tetragonal Mg<sub>14</sub>ZnNiO<sub>16</sub> (P4/mmm) by r2SCAN+U and HSE06 → static dielectric constant 10.3
orthorhombic AgGaTeSe (I2<sub>1</sub>2<sub>1</sub>2<sub>1</sub>) by DFT (r2SCAN) → refractive indices for light polarised (along a) 2.973, refractive indices for light polarised (along b) 2.972, refractive indices for light polarised (along c) 2.965
high-pressure orthorhombic FeP<sub>4</sub>, T/K = 300 by DFT (r2SCAN) → lattice thermal conductivity 35 W/(m K), isotopically pure lattice thermal conductivity 36 W/(m K), lattice thermal conductivity in 100 nm grains 20 W/(m K), lattice thermal diffusivity 15 mm²/s, isochoric heat capacity 2.36 MJ/(m³ K), heat capacity weighted anharmonic linewidth percent of frequency 0.21
rhombohedral Ba<sub>3</sub>LaIrO<sub>6</sub> (R-3c) by DFT (r2SCAN) (remark: without LO-TO splitting) → highest zone-center phonon 525 cm-1
monoclinic La<sub>2</sub>Ti<sub>2</sub>O<sub>7</sub> (C2/m), mobile electrons by HSE06 + SOC → highest power factor over relaxation time (300 K) 13 ×10¹⁰ W/(m K² s), highest power factor over relaxation time (600 K) 20 ×10¹⁰ W/(m K² s), highest power factor over relaxation time (900 K) 22 ×10¹⁰ W/(m K² s)
monoclinic Sc<sub>2</sub>O<sub>2</sub>(SeO<sub>3</sub>) (P2<sub>1</sub>/c), T/K = 300 by DFT (r2SCAN) → lattice thermal conductivity within one 100 nm grain (a) 2.6 W/(m K), lattice thermal conductivity within one 100 nm grain (b) 2.9 W/(m K), lattice thermal conductivity within one 100 nm grain (c) 2.6 W/(m K)
orthorhombic La<sub>3</sub>ScS<sub>6</sub> (Pnnm) by DFT (r2SCAN) → mean longitudinal polar phonon 36 meV
C3H8CaNO7P (P2_1, No. 4), hole carriers by r2SCAN + SOC (remark: The holes are so heavy that they may hop rather than move in bands, which the calculation assumes) → Seebeck coefficient at 900 K (doping 1e+18 per cm³) 811 μV/K, Seebeck coefficient at 900 K (doping 1e+19 per cm³) 612 μV/K, Seebeck coefficient at 900 K (doping 1e+20 per cm³) 414 μV/K, Seebeck coefficient at 900 K (doping 1e+21 per cm³) 212 μV/K
HNaO4SiZn (P2_12_12_1, No. 19) by DFT (r2SCAN) → mean phonon frequency (Na) 160 cm-1, mean phonon frequency (Zn) 192 cm-1, mean phonon frequency (H) 1626 cm-1, mean phonon frequency (Si) 583 cm-1, mean phonon frequency (O) 481 cm-1
tetragonal BaCu<sub>2</sub>Se<sub>2</sub> (I4/mmm), holes by HSE06 + SOC → Seebeck coefficient at 900 K (doping 1e+18 per cm³) 671 μV/K, Seebeck coefficient at 900 K (doping 1e+19 per cm³) 492 μV/K, Seebeck coefficient at 900 K (doping 1e+20 per cm³) 307 μV/K, Seebeck coefficient at 900 K (doping 1e+21 per cm³) 170 μV/K
ZnCrRhO4 (Imma) by r2SCAN+U → rms displacement along one axis at 0 K (Zn) 0.040 Å, rms displacement along one axis at 0 K (Cr) 0.036 Å, rms displacement along one axis at 0 K (Rh) 0.029 Å, rms displacement along one axis at 0 K (O) 0.049 Å
orthorhombic NaTmGeO<sub>4</sub> (Pnma) by DFT (r2SCAN) (remark: 4f levels left out) → energy above hull 0.0 meV/atom, density 5.83 g/cm³